Computed values

Calculations on V_In[0] (site 7 of 7) in ordered In0.875Al0.125P0.5As0.5 (space group Pm) (32-atom cell, from the pure elements) with DFT-r2SCAN yield a formation enthalpy of 4.1 eV.
With DFT-HSE06, we obtain for V_P[0] in BaPtP2 (space group P2/m) (32-atom cell, from the pure elements) (remark: doubtful: it includes the strain energy of another functional's geometry) a formation enthalpy of 2.4 eV.
With SevenNet-0 (machine-learned potential), we obtain for V_Co[0] (next to 6 Co, 7 Ga and 1 Sn) in Co4Ga3Sn (space group R-3m) (32-atom cell, from the pure elements) a formation enthalpy of 0.1 eV.
Calculations on In_Mg[0] in MgInBi (space group F-43m) (24-atom cell, from the pure elements) with SCAN (remark: doubtful: it includes the strain energy of another functional's geometry) yield a formation enthalpy of 0.7 eV.
Calculations on V_Co[0] (4-fold site) in MgCo6SbAs3 (space group P-6m2) (33-atom cell, from the pure elements) with r2SCAN+rVV10 (remark: doubtful: it includes the strain energy of another functional's geometry) yield a formation enthalpy of -0.1 eV.
With HSE06+D3(BJ), we obtain for I_Te[0] (3-fold site) in β-tellurium monoiodide (24-atom cell, I-rich) (remark: doubtful: it includes the strain energy of another functional's geometry) a formation enthalpy of 0.2 eV.
Calculations on Te_Cd[0] (site 5 of 7) in Cd7STe6 (space group R3m) (42-atom cell, from the pure elements) with r2SCAN+rVV10 yield a formation enthalpy of 2.4 eV.
With DFT (LDA), we obtain for a neutral H interstitial in CuZrBr6 (space group C2) (32-atom cell, from the pure elements) (remark: doubtful: it includes the strain energy of another functional's geometry) a formation enthalpy of -0.7 eV.
Calculations on Nb_Ta[0] in TaNbSn (space group I4mm) (27-atom cell, from the pure elements) with DFT-r2SCAN yield a formation enthalpy of -0.2 eV.
Calculations on O_i[0] in Ba3Sc2ZrO9 (space group P-3m1) (30-atom cell, from the pure elements) with DFT-HSE06 (remark: doubtful: it includes the strain energy of another functional's geometry) yield a formation enthalpy of 0.7 eV.
With r2SCAN+rVV10, we obtain for N_i[0] in Co3Cu2 (space group Cm) (30-atom cell, Cu-rich) (remark: doubtful: it includes the strain energy of another functional's geometry) a formation enthalpy of 0.5 eV.
Calculations on Cu_Ni[0] in NiAg2Cu4 (space group I4mm) (35-atom cell, from the pure elements) with r2SCAN+rVV10 (remark: doubtful: it includes the strain energy of another functional's geometry) yield a formation enthalpy of -0.2 eV.
With PET-MAD-S 1.6 (machine-learned potential), we obtain for V_Rh[0] (13-fold site) in YHf2Rh3 (space group P4/mmm) (24-atom cell, from the pure elements) a formation enthalpy of 2.8 eV.
Calculations on a neutral Co vacancy (site 1 of 3) in NbWMoCo5 (space group Amm2) (32-atom cell, from the pure elements) with DFT-PBEsol yield a formation enthalpy of 1.2 eV.
With DFT-PBEsol, we obtain for V_Ba[0] (next to 4 Cu and 8 Sn) in Ba2CuSn3 (space group Fmmm) (24-atom cell, from the pure elements) a formation enthalpy of 3.3 eV.
With DFT-r2SCAN, we obtain for H_i[0] in In5GaP4As2 (space group P3m1) (36-atom cell, from the pure elements) a formation enthalpy of 1.3 eV.
With DFT-HSE06, we obtain for Pt_i[0] in MgLaPt4Al2 (space group R-3m) (32-atom cell, from the pure elements) (remark: doubtful: it includes the strain energy of another functional's geometry) a formation enthalpy of 0.3 eV.
Calculations on a neutral C interstitial in Si11C (space group P-4m2) (48-atom cell, Si-rich) with DFT-PBEsol yield a formation enthalpy of 1.6 eV.
Calculations on a neutral O vacancy (next to 1 Ta) in NaBa3Ta2O9 (space group P-3m1) (45-atom cell, from the pure elements) with vdW-DF-cx (remark: doubtful: it includes the strain energy of another functional's geometry) yield a formation enthalpy of -0.1 eV.
With DFT-HSE06, we obtain for V_Si[0] (site 5 of 5) in Ge8Si5C3 (space group Cm) (48-atom cell, from the pure elements) (remark: doubtful: it includes the strain energy of another functional's geometry) a formation enthalpy of 3.1 eV.
With DFT-PBEsol, we obtain for a neutral Ni-on-In antisite (9-fold site) in La3NiIn5 (space group P31m) (27-atom cell, from the pure elements) a formation enthalpy of 0.7 eV.
With DFT-HSE06, we obtain for K_i[0] in KCuSe (space group P6_3/mmc) (24-atom cell, from the pure elements) (remark: doubtful: it includes the strain energy of another functional's geometry) a formation enthalpy of 3.4 eV.
Calculations on a neutral Cu interstitial in Mg2Cd2Se3Te (space group R3m) (32-atom cell, from the pure elements) with DFT-r2SCAN yield a formation enthalpy of 2.1 eV.
With vdW-DF2, we obtain for Vac_Ti[0] (site 3 of 4) in Ti5VC3 (space group Cmmm) (36-atom cell, from the pure elements) (remark: doubtful: it includes the strain energy of another functional's geometry) a formation enthalpy of 3.5 eV.